Simulation summary

Within SevenNet-l3i5 (machine-learned potential), Li2CaMgBr6 (#146) (remark: without LO-TO splitting) is found to have a highest zone-center phonon frequency of 262 cm-1.
Within DFT-PBEsol, SrScAgTe3 (#11) (remark: without LO-TO splitting) is found to have a highest zone-center phonon frequency of 228 cm-1.
Ta4VW5 (P4/mmm) was studied in DFT-PBEsol (remark: without LO-TO splitting), where its highest zone-center phonon frequency equals 301 cm-1.
Within SevenNet-0 (machine-learned potential), Pb2SnMgTe4 (#166) (remark: without LO-TO splitting) is found to have a highest zone-center phonon frequency of 193 cm-1.
Within DFT-r2SCAN, Ga2AlAs3 (#119) (+2.4% biaxial (001) strain at constant perpendicular cell length) (remark: without LO-TO splitting) is found to have a highest zone-center phonon frequency of 361 cm-1.
Ni5PbSi (#123) was studied in SevenNet-l3i5 (machine-learned potential) (remark: without LO-TO splitting), where its highest zone-center phonon frequency equals 384 cm-1.
PtPdNi5 (#44) was studied in PET-OMat-S (machine-learned potential) (remark: without LO-TO splitting), where its highest zone-center phonon frequency equals 257 cm-1.
Within PET-OMAD-S (machine-learned potential), Hg3ZnSe2Te2 (#25) (remark: without LO-TO splitting) is found to have a highest zone-center phonon frequency of 184 cm-1.
Na2PdS2 (Cmc21) was studied in PET-OMat-S (machine-learned potential) (remark: without LO-TO splitting), where its highest zone-center phonon frequency equals 319 cm-1.
Within DFT-PBEsol, In2PSb (#115) (remark: without LO-TO splitting) is found to have a highest zone-center phonon frequency of 214 cm-1.
Within PET-OMat-S (machine-learned potential), CaRhFeGe2 (#119) (remark: without LO-TO splitting) is found to have a highest zone-center phonon frequency of 284 cm-1.
Ag3Hg (#221) was studied in DFT-r2SCAN (remark: without LO-TO splitting), where its highest zone-center phonon frequency equals 140 cm-1.
Fe3Co3Ni2 (#69) was studied in DFT-PBEsol (remark: without LO-TO splitting), where its highest zone-center phonon frequency equals 322 cm-1.
Fe2Ir (#12) was studied in PET-OMat-S (machine-learned potential) (remark: without LO-TO splitting), where its highest zone-center phonon frequency equals 295 cm-1.
CaAuF5 (P-1) was studied in PBE0+SOC (remark: without LO-TO splitting), where its highest zone-center phonon frequency equals 624 cm-1.
Cs2TeCl2Br4 (#139) was studied in DFT-PBEsol (remark: without LO-TO splitting), where its highest zone-center phonon frequency equals 249 cm-1.
Within Stillinger-Weber (force field), CdZn5S5Se (#156) (remark: without LO-TO splitting) is found to have a highest zone-center phonon frequency of 460 cm-1.
H8Co3P2O12 (#14) was studied in DFT-r2SCAN (remark: without LO-TO splitting), where its highest zone-center phonon frequency equals 3460 cm-1.
ZrTe3 (P4/nmm) was studied in MACE-MPA-0 (machine-learned potential) (remark: without LO-TO splitting), where its highest zone-center phonon frequency equals 153 cm-1. In the lab, ZrTe3 (P21/m) shows a highest zone-centre phonon of 216 cm⁻¹ (Ag diatomic Te-Te stretch, Raman).
Within r2SCAN+D3(BJ), C8H12 (#15) (at 4 GPa) (remark: without LO-TO splitting) is found to have a highest zone-center phonon frequency of 3270 cm-1.
Be8HfTa3 (Fmmm) was studied in PET-MAD-S 1.6 (machine-learned potential) (remark: without LO-TO splitting), where its highest zone-center phonon frequency equals 707 cm-1.
Within MACE-MPA-0 (machine-learned potential), Sc5Ir4Pd (P4/mmm) (remark: without LO-TO splitting) is found to have a highest zone-center phonon frequency of 301 cm-1.
Within PET-OMat-S (machine-learned potential), Co2PtNiSi4 (#38) (remark: without LO-TO splitting) is found to have a highest zone-center phonon frequency of 442 cm-1.
Fr3HCl2 (#164) was studied in PET-MAD-S 1.6+D3(BJ) (machine-learned potential) (remark: without LO-TO splitting), where its highest zone-center phonon frequency equals 469 cm-1.
Hf3V2In3 (#71) was studied in DFT-PBEsol (remark: without LO-TO splitting), where its highest zone-center phonon frequency equals 267 cm-1.
Within DFT (LDA), UCr2 (#74) (remark: without LO-TO splitting) is found to have a highest zone-center phonon frequency of 370 cm-1.
Within HSE06+D3(BJ), C2F6Hg2O6S2 (P-1) (at 1.5 GPa) (remark: without LO-TO splitting) is found to have a highest zone-center phonon frequency of 1309 cm-1.
MnCoGe (#107) was studied in DFT-PBEsol (remark: without LO-TO splitting), where its highest zone-center phonon frequency equals 270 cm-1.
Zr2Ir2Cu (#15) was studied in DFT-PBEsol (remark: without LO-TO splitting), where its highest zone-center phonon frequency equals 253 cm-1.
Within r2SCAN+D3(BJ), MnIrO4 (P21) (remark: doubtful; without LO-TO splitting) is found to have a highest zone-center phonon frequency of 584 cm-1.
TaWAs2 (#44) was studied in MACE-MPA-0 (machine-learned potential) (remark: without LO-TO splitting), where its highest zone-center phonon frequency equals 228 cm-1.
CoAuSn6 (#148) was studied in DFT-PBEsol (remark: without LO-TO splitting), where its highest zone-center phonon frequency equals 252 cm-1.